{"formula": "a-InGaZnO4 (6.9 OH/nm²)", "case": "Ga atom (in C2H6Ga; bonded to 2 C, and to 2 O of the surface) of reacted GaMe3 (split into C2H6Ga (on O) and CH3 (on Ga)), surface coverage 0.86 nm⁻²", "xc": "PBEsol ΔSCF on r2SCAN+rVV10 geometries", "remark": "not checked against measurements; one small patch, and a learned potential made the glass; the surface is metastable, as it has a lower form; other products may be lower", "ΔEB(Ga 2p3/2) with Ga bonded to 3 C in gas-phase GaMe3 as zero [eV]": -1.44}
{"formula": "Cl/GaN(0001) at θ = 0.75 Cl per surface Ga", "case": "surface Ga atom (bonded to 3 N and Cl; 2.1 Å below the surface's top heavy atom; one of 12 alike)", "xc": "PBEsol ΔSCF on r2SCAN+rVV10 geometries", "remark": "its lab check passed, but had no case like this; the slab has an unscreened polarization field; the slab's own field lowers the top's lines by roughly 0.2 eV against the substrate's", "XPS chemical shift of Ga 2p3/2 from the substrate component [eV]": 0.37}